Simulation summary

compound, space group, functional, bulk modulus B0 [GPa]
chromic arsenite (CrAsO3), Pnma, r2SCAN+rVV10, 171